DFT results

DFT-r2SCAN predicts that HfNb2CN2 (P3m1) has a D_calc of 9.981 g/cm³, an average nearest-neighbor distance of 2.224 Å, a cell length a of 3.167 Å, a c-axis lattice parameter of 7.744 Å and an average nearest-neighbor distance at the 6-coordinate Hf site of 2.256 Å.
DFT-PBE predicts that Sr2InTaO6 (P4/mmm) (remark: doubtful) has an electron band mass of 0.46 m_e.
PBE+D3(BJ) gives Bi2TeSe (P3m1) (+1.5% biaxial strain in the (0001) plane) (remark: doubtful: the gap is so narrow that the bands may be crossed or inverted) a computed E_g of 0.11 eV.
rev-vdW-DF2 gives Sc2Ge2Te5 (P-3m1) an atomic volume of 28.5 Å3/atom.
MACE-MPA-0 (machine-learned potential) gives Y3AlO6 (R3) a shear modulus (VRH average) of 68.28 GPa, a VRH Young's modulus of 177.9 GPa, an elastic stiffness coefficient c11 of 277.1 GPa, an elastic stiffness coefficient c12 of 136.6 GPa, an elastic stiffness coefficient c13 of 92.49 GPa and an elastic stiffness coefficient c33 of 194.4 GPa.
DFT-PBEsol gives LiSbS2 (R3m) a formation energy per atom of -0.56 eV/atom.
r²SCAN+rVV10 gives SnGe4SeTe4 (Cm) (-1% biaxial strain in the (100) plane) an electron band mass of 0.20 m_e.
HSE06@PBE gives NaReO4 (I41/a) a computed E_g of 5.44 eV.
DFT-PBEsol gives MoVN2 (P4/mmm) a near-Fermi-level density of states (DOS, window half-width ≈ 0.2 eV) of 0.816 states/eV per atom and an average Fermi velocity of 3.925 10⁵ m/s.
CHGNet 0.3.0 (machine-learned potential) predicts that half-Heusler MgNiBi has a lowest q = 0 optical phonon frequency ν_opt (minus sign if imaginary) of 82.26 cm-1.
PET-OMat-S (machine-learned potential) gives FePt3B4 (Pm) an atomic volume of 10.2 Å3/atom.
SevenNet-l3i5+D3(BJ) (machine-learned potential) gives Se (P3_121) (at 1.5 GPa) a lowest q = 0 optical phonon frequency ν_opt (minus sign if imaginary) of 90.93 cm-1.
DFT (LDA) predicts that cubic Na2MoO4 (remark: doubtful) has an electron band mass of 4.24 m_e.
HSE06@PBE gives Cd2OFCl (Cmme) a computed E_g (direct) of 2.346 eV.
PET-OMat-S (machine-learned potential) gives Pb3SSeTe (I4mm) an atomic volume of 31.4 Å3/atom.
PET-OMAD-S (machine-learned potential) gives Sr4Cd4Pb3Te3 (Cm) (-1.5% biaxial strain in the (001) plane) a strain energy per atom of 1.817 meV/atom and an average in-plane normal stress (+ tensile, − compressive) of -0.617 GPa.
HSE06@PBE predicts that NaCl-type CsF has a computed E_g (direct) of 7.698 eV.
MACE-MPA-0 (machine-learned potential) gives Al4PAs2Sb (Pmm2) a formation energy per atom of -0.41 eV/atom.
DFT-PBE predicts that NbWS2Se2 (P3m1) has a near-Fermi-level density of states (DOS, window half-width ≈ 0.2 eV) of 0.464 states/eV per atom.
DFT-PBE gives Cs4P3Br3 (Cm) a computed E_g (direct) of 2.086 eV.
DFT-r2SCAN gives ScMn2 (P63/mmc) (on the lattice of TaMn2) a computed E_g of 0.00 eV.
DFT-PBE predicts that VSiC2 (P6_3mc) (remark: doubtful: it includes the strain energy of another functional's geometry) has a formation energy per atom of 0.11 eV/atom.
DFT-PBE gives an isolated sheet of HfZrSe4 a hole eff. mass (directional harmonic avg.) of 0.167 m_e.
DFT-PBE predicts that Li3FeN2 (Ibam) has an atomic volume of 8.9 Å3/atom.